First-principles data

zinc-blende SiGe in F-43m, Cd on Si's site, an ordered alloy, charge -1, spin 1/2, about Cs symmetry, nucleus: Ge with 3 Si at 2.37 to 2.38 Å and 1 Cd at 2.63 Å, with the most spin; DD-PBE0 on HSE06 geometries (remark: sensitive to the k-mesh; the isotropic part lacks core polarization); isotropic ⁷³Ge hyperfine coupling a: -25.8 MHz; axial ⁷³Ge hyperfine coupling b (A∥ = a + 2b): -13.7 MHz
rutile germania in No. 136, Ga_{Ge}–V_{O}, charge 0, spin 1/2, about Cs symmetry, nucleus: Ge with 6 O at 1.88 to 1.90 Å, 3.41 Å from the atom with the most spin; r²SCAN on HSE06 geometries (remark: this charge is never the stable one; the isotropic part lacks core polarization); isotropic ⁷³Ge hyperfine coupling a: -43.4 MHz; axial ⁷³Ge hyperfine coupling b (A∥ = a + 2b): -1.18 MHz
germanium (Ge), Y_{Ge} center, at the measured lattice, charge 0, spin 1/2, about C3v symmetry, nucleus: Ge with 4 Ge at 2.46 to 2.52 Å, 2.52 Å from the atom with the most spin, mean of 3 alike; r²SCAN on HSE06 geometries (remark: this charge is never the stable one; probably depends on the cell's size; sensitive to the k-mesh; the isotropic part lacks core polarization); isotropic ⁷³Ge hyperfine coupling a: -11.3 MHz; axial ⁷³Ge hyperfine coupling b (A∥ = a + 2b): -1.45 MHz